DFT results

Task: estimate the a learned potential, harmonic, on a structure that the potential relaxed and DFT didn't result for hexagonal YNi2Pt3 in P6/mmm (element: Y).
Answer: minimum optical mode frequency at Γ from a machine-learning force field (MLFF, imaginary modes negative) -15 1/cm, ω_max(Γ) (MLIP, no LO-TO splitting) 310 1/cm, phonon ω_min over cell-doubling q (ML potential, < 0 if imaginary) -31 1/cm, largest imaginary phonon frequency from a machine-learning potential (given as negative, 0 if none) -31 1/cm and highest phonon wavenumber calculated with a machine-learning force field 325 1/cm

Q: What does a learned potential, harmonic, on a structure that the potential relaxed and DFT didn't give for triclinic CsKTa2S6 in P1 (element: K)?
A: The minimum optical mode frequency at Γ from a machine-learning force field (MLFF, imaginary modes negative) is 27 1/cm, the ω_max(Γ) (MLIP, no LO-TO splitting) is 449 1/cm, the phonon ω_min over cell-doubling q (ML potential, < 0 if imaginary) is 15 1/cm, the largest imaginary phonon frequency from a machine-learning potential (given as negative, 0 if none) is 0 1/cm, the highest phonon wavenumber calculated with a machine-learning force field is 453 1/cm and the ⟨ωph⟩ (ML potential) is 183 1/cm.

Task: estimate the a learned potential, harmonic, on a structure that the potential relaxed and DFT didn't result for Li2RhSi3 in P63/mmc (element: Si).
Answer: minimum optical mode frequency at Γ from a machine-learning force field (MLFF, imaginary modes negative) 160 1/cm, ω_max(Γ) (MLIP, no LO-TO splitting) 516 1/cm, phonon ω_min over cell-doubling q (ML potential, < 0 if imaginary) 90 1/cm, largest imaginary phonon frequency from a machine-learning potential (given as negative, 0 if none) 0 1/cm, highest phonon wavenumber calculated with a machine-learning force field 516 1/cm and ⟨ωph⟩ (ML potential) 263 1/cm

Q: What does PET-MAD, harmonic (on a structure that the potential relaxed and DFT didn't) give for Cs3BaHTe2 in I4mm (element: Ba)?
A: The minimum optical mode frequency at Γ from a machine-learning force field (MLFF, imaginary modes negative) is 29 1/cm, the ω_max(Γ) (MLIP, no LO-TO splitting) is 818 1/cm, the phonon ω_min over cell-doubling q (ML potential, < 0 if imaginary) is -5 1/cm and the highest phonon wavenumber calculated with a machine-learning force field is 865 1/cm.

Q: What does a learned potential, harmonic, on a structure that the potential relaxed and DFT didn't give for rhombohedral KNa5Al2F12 in R3?
A: The minimum optical mode frequency at Γ from a machine-learning force field (MLFF, imaginary modes negative) is 67 1/cm, the ω_max(Γ) (MLIP, no LO-TO splitting) is 687 1/cm, the phonon ω_min over cell-doubling q (ML potential, < 0 if imaginary) is 47 1/cm, the largest imaginary phonon frequency from a machine-learning potential (given as negative, 0 if none) is 0 1/cm, the highest phonon wavenumber calculated with a machine-learning force field is 692 1/cm and the ⟨ωph⟩ (ML potential) is 285 1/cm.

Q: What does PET-MAD, harmonic (on a structure that the potential relaxed and DFT didn't) give for tetragonal CsNaSe in P4/nmm (element: Cs)?
A: The minimum optical mode frequency at Γ from a machine-learning force field (MLFF, imaginary modes negative) is 50 1/cm, the ω_max(Γ) (MLIP, no LO-TO splitting) is 193 1/cm, the phonon ω_min over cell-doubling q (ML potential, < 0 if imaginary) is 24 1/cm, the largest imaginary phonon frequency from a machine-learning potential (given as negative, 0 if none) is 0 1/cm, the highest phonon wavenumber calculated with a machine-learning force field is 213 1/cm and the ⟨ωph⟩ (ML potential) is 103 1/cm.

Q: What does a learned potential, harmonic, on a structure that the potential relaxed and DFT didn't give for cubic NiBeAs in F-43m (element: Be)?
A: The minimum optical mode frequency at Γ from a machine-learning force field (MLFF, imaginary modes negative) is 236 1/cm, the ω_max(Γ) (MLIP, no LO-TO splitting) is 319 1/cm, the phonon ω_min over cell-doubling q (ML potential, < 0 if imaginary) is 59 1/cm, the largest imaginary phonon frequency from a machine-learning potential (given as negative, 0 if none) is 0 1/cm, the highest phonon wavenumber calculated with a machine-learning force field is 377 1/cm and the ⟨ωph⟩ (ML potential) is 237 1/cm.

Task: estimate the a learned potential, harmonic, on a structure that the potential relaxed and DFT didn't result for orthorhombic SrCaRh2Si4 in Amm2 (element: Rh).
Answer: minimum optical mode frequency at Γ from a machine-learning force field (MLFF, imaginary modes negative) 50 1/cm, ω_max(Γ) (MLIP, no LO-TO splitting) 415 1/cm, phonon ω_min over cell-doubling q (ML potential, < 0 if imaginary) 33 1/cm, largest imaginary phonon frequency from a machine-learning potential (given as negative, 0 if none) 0 1/cm, highest phonon wavenumber calculated with a machine-learning force field 416 1/cm and ⟨ωph⟩ (ML potential) 207 1/cm

Task: estimate the a learned potential, harmonic, on a structure that the potential relaxed and DFT didn't result for hexagonal Sc3RuRh2Sn3 in P-62m (element: Sn).
Answer: minimum optical mode frequency at Γ from a machine-learning force field (MLFF, imaginary modes negative) 97 1/cm, ω_max(Γ) (MLIP, no LO-TO splitting) 257 1/cm, phonon ω_min over cell-doubling q (ML potential, < 0 if imaginary) 63 1/cm, largest imaginary phonon frequency from a machine-learning potential (given as negative, 0 if none) 0 1/cm, highest phonon wavenumber calculated with a machine-learning force field 279 1/cm and ⟨ωph⟩ (ML potential) 164 1/cm

Task: estimate the a learned potential, harmonic, on a structure that the potential relaxed and DFT didn't result for tetragonal InGa4 in I4/mmm.
Answer: minimum optical mode frequency at Γ from a machine-learning force field (MLFF, imaginary modes negative) -39 1/cm, ω_max(Γ) (MLIP, no LO-TO splitting) 231 1/cm, phonon ω_min over cell-doubling q (ML potential, < 0 if imaginary) -12 1/cm, largest imaginary phonon frequency from a machine-learning potential (given as negative, 0 if none) -39 1/cm and highest phonon wavenumber calculated with a machine-learning force field 240 1/cm

Q: What does PET-MAD, harmonic (on a structure that the potential relaxed and DFT didn't) give for hexagonal Au3TlBi2 in P-6m2?
A: The minimum optical mode frequency at Γ from a machine-learning force field (MLFF, imaginary modes negative) is 26 1/cm, the ω_max(Γ) (MLIP, no LO-TO splitting) is 127 1/cm, the phonon ω_min over cell-doubling q (ML potential, < 0 if imaginary) is 14 1/cm, the largest imaginary phonon frequency from a machine-learning potential (given as negative, 0 if none) is 0 1/cm, the highest phonon wavenumber calculated with a machine-learning force field is 149 1/cm and the ⟨ωph⟩ (ML potential) is 66 1/cm.

Q: What does PET-OMAD, harmonic (on a structure that the potential relaxed and DFT didn't) give for orthorhombic HfGeSi in Cmcm (element: Ge)?
A: The minimum optical mode frequency at Γ from a machine-learning force field (MLFF, imaginary modes negative) is 104 1/cm, the ω_max(Γ) (MLIP, no LO-TO splitting) is 415 1/cm, the phonon ω_min over cell-doubling q (ML potential, < 0 if imaginary) is 64 1/cm, the highest phonon wavenumber calculated with a machine-learning force field is 420 1/cm, the ⟨ωph⟩ (ML potential) is 196 1/cm and the first phononic band gap edge ratio from a machine-learned interatomic potential (upper/lower, 1 when there is no gap) is 1.05.

Task: estimate the PET-MAD, harmonic (on a structure that the potential relaxed and DFT didn't) result for rhombohedral GaO(OH) in R3m.
Answer: minimum optical mode frequency at Γ from a machine-learning force field (MLFF, imaginary modes negative) 292 1/cm, ω_max(Γ) (MLIP, no LO-TO splitting) 2595 1/cm, phonon ω_min over cell-doubling q (ML potential, < 0 if imaginary) 38 1/cm, largest imaginary phonon frequency from a machine-learning potential (given as negative, 0 if none) 0 1/cm, highest phonon wavenumber calculated with a machine-learning force field 3081 1/cm and ⟨ωph⟩ (ML potential) 686 1/cm

Q: What does a learned potential, harmonic, on a structure that the potential relaxed and DFT didn't give for cubic Na3BeF5 in Fm-3m?
A: The minimum optical mode frequency at Γ from a machine-learning force field (MLFF, imaginary modes negative) is -45 1/cm, the ω_max(Γ) (MLIP, no LO-TO splitting) is 872 1/cm, the phonon ω_min over cell-doubling q (ML potential, < 0 if imaginary) is -22 1/cm, the largest imaginary phonon frequency from a machine-learning potential (given as negative, 0 if none) is -45 1/cm and the highest phonon wavenumber calculated with a machine-learning force field is 941 1/cm.

Task: estimate the a learned potential, harmonic, on a structure that the potential relaxed and DFT didn't result for AlI3 in P21/c.
Answer: minimum optical mode frequency at Γ from a machine-learning force field (MLFF, imaginary modes negative) 26 1/cm, ω_max(Γ) (MLIP, no LO-TO splitting) 427 1/cm, phonon ω_min over cell-doubling q (ML potential, < 0 if imaginary) 15 1/cm, largest imaginary phonon frequency from a machine-learning potential (given as negative, 0 if none) 0 1/cm, highest phonon wavenumber calculated with a machine-learning force field 433 1/cm and ⟨ωph⟩ (ML potential) 131 1/cm

Q: What does a learned potential, harmonic, on a structure that the potential relaxed and DFT didn't give for monoclinic Li2WO4 in P2_1/c?
A: The minimum optical mode frequency at Γ from a machine-learning force field (MLFF, imaginary modes negative) is 76 1/cm, the ω_max(Γ) (MLIP, no LO-TO splitting) is 866 1/cm, the phonon ω_min over cell-doubling q (ML potential, < 0 if imaginary) is 46 1/cm, the largest imaginary phonon frequency from a machine-learning potential (given as negative, 0 if none) is 0 1/cm, the highest phonon wavenumber calculated with a machine-learning force field is 962 1/cm and the ⟨ωph⟩ (ML potential) is 406 1/cm.

Q: What does PET-MAD, harmonic, on a structure that the potential relaxed and DFT didn't give for monoclinic BiTi2NCl2 in P2/m?
A: The minimum optical mode frequency at Γ from a machine-learning force field (MLFF, imaginary modes negative) is -6 1/cm, the ω_max(Γ) (MLIP, no LO-TO splitting) is 547 1/cm, the phonon ω_min over cell-doubling q (ML potential, < 0 if imaginary) is -87 1/cm, the largest imaginary phonon frequency from a machine-learning potential (given as negative, 0 if none) is -87 1/cm and the highest phonon wavenumber calculated with a machine-learning force field is 552 1/cm.

Q: What does a learned potential, harmonic, on a structure that the potential relaxed and DFT didn't give for monoclinic OsSbP in P2_1/c (element: Sb)?
A: The minimum optical mode frequency at Γ from a machine-learning force field (MLFF, imaginary modes negative) is 90 1/cm, the ω_max(Γ) (MLIP, no LO-TO splitting) is 432 1/cm, the phonon ω_min over cell-doubling q (ML potential, < 0 if imaginary) is 73 1/cm, the largest imaginary phonon frequency from a machine-learning potential (given as negative, 0 if none) is 0 1/cm, the highest phonon wavenumber calculated with a machine-learning force field is 432 1/cm and the ⟨ωph⟩ (ML potential) is 225 1/cm.

Task: estimate the a learned potential, harmonic, on a structure that the potential relaxed and DFT didn't result for rhombohedral AgBe2ScS4 in R3m.
Answer: minimum optical mode frequency at Γ from a machine-learning force field (MLFF, imaginary modes negative) -33 1/cm, ω_max(Γ) (MLIP, no LO-TO splitting) 638 1/cm, phonon ω_min over cell-doubling q (ML potential, < 0 if imaginary) -30 1/cm, largest imaginary phonon frequency from a machine-learning potential (given as negative, 0 if none) -33 1/cm and highest phonon wavenumber calculated with a machine-learning force field 664 1/cm

Q: What does a learned potential, harmonic, on a structure that the potential relaxed and DFT didn't give for monoclinic Cs3SbSe4 in P2_1/m?
A: The minimum optical mode frequency at Γ from a machine-learning force field (MLFF, imaginary modes negative) is 23 1/cm, the ω_max(Γ) (MLIP, no LO-TO splitting) is 278 1/cm, the phonon ω_min over cell-doubling q (ML potential, < 0 if imaginary) is -8 1/cm, the largest imaginary phonon frequency from a machine-learning potential (given as negative, 0 if none) is -8 1/cm and the highest phonon wavenumber calculated with a machine-learning force field is 282 1/cm.

Task: estimate the PET-MAD, harmonic (on a structure that the potential relaxed and DFT didn't) result for orthorhombic CsInGeTe4 in I222 (element: In).
Answer: minimum optical mode frequency at Γ from a machine-learning force field (MLFF, imaginary modes negative) 20 1/cm, ω_max(Γ) (MLIP, no LO-TO splitting) 233 1/cm, phonon ω_min over cell-doubling q (ML potential, < 0 if imaginary) 12 1/cm, largest imaginary phonon frequency from a machine-learning potential (given as negative, 0 if none) 0 1/cm, highest phonon wavenumber calculated with a machine-learning force field 238 1/cm and ⟨ωph⟩ (ML potential) 101 1/cm

Q: What does a learned potential, harmonic, on a structure that the potential relaxed and DFT didn't give for orthorhombic CsKNaCuSi4 in Ama2?
A: The minimum optical mode frequency at Γ from a machine-learning force field (MLFF, imaginary modes negative) is 41 1/cm, the ω_max(Γ) (MLIP, no LO-TO splitting) is 484 1/cm, the phonon ω_min over cell-doubling q (ML potential, < 0 if imaginary) is 22 1/cm, the largest imaginary phonon frequency from a machine-learning potential (given as negative, 0 if none) is 0 1/cm, the highest phonon wavenumber calculated with a machine-learning force field is 486 1/cm and the ⟨ωph⟩ (ML potential) is 179 1/cm.

Q: What does PET-MAD, harmonic (on a structure that the potential relaxed and DFT didn't) give for trigonal ZrTiTe4 in P-3m1?
A: The minimum optical mode frequency at Γ from a machine-learning force field (MLFF, imaginary modes negative) is 20 1/cm, the ω_max(Γ) (MLIP, no LO-TO splitting) is 254 1/cm, the phonon ω_min over cell-doubling q (ML potential, < 0 if imaginary) is 13 1/cm, the largest imaginary phonon frequency from a machine-learning potential (given as negative, 0 if none) is 0 1/cm, the highest phonon wavenumber calculated with a machine-learning force field is 254 1/cm and the ⟨ωph⟩ (ML potential) is 114 1/cm.

Q: What does a learned potential, harmonic, on a structure that the potential relaxed and DFT didn't give for orthorhombic KC2N3 in Cmcm?
A: The minimum optical mode frequency at Γ from a machine-learning force field (MLFF, imaginary modes negative) is 44 1/cm, the ω_max(Γ) (MLIP, no LO-TO splitting) is 1615 1/cm, the phonon ω_min over cell-doubling q (ML potential, < 0 if imaginary) is 10 1/cm, the largest imaginary phonon frequency from a machine-learning potential (given as negative, 0 if none) is -23 1/cm and the highest phonon wavenumber calculated with a machine-learning force field is 1615 1/cm.